Simulation summary

formula  system  theory  remark  lower bound on log10(r_uptake on Mo(110) / r_uptake on Si3N4) at 550 °C  upper bound on log10 of the uptake-rate ratio, Mo(110) to Si3N4, at 550 °C
clean Mo(110) vs. a-Si3N4 bearing 4.3 NH2/nm² and 4.3 NH/nm²  initial uptake of MoCl5 after the inhibitor bis(dimethylamino)dimethylsilane (100 Pa; a layer with a one-molecule gap in each cell wherever it stays), precursor pressure of 10 Pa  transition-state theory on rev-vdW-DF2//r2SCAN+rVV10 (no better than guessing on published processes)  this method missed its lab check on sticking probabilities; first steps on ideal surfaces, not a film's selectivity; one patch of a glass that a learned potential made; the limits are for a further step that takes 1 s or no time; the slab has a lower form; this approach missed its lab check on selectivity; uptake on Mo(110) is rough; uptake on Si3N4 may be too high  0.4  1.4